Simulation summary

PaRhPb [#216] | PBEsol, Reuss's bound at 300 K | Reuss bulk modulus at 300 K by PBEsol: 123.5 GPa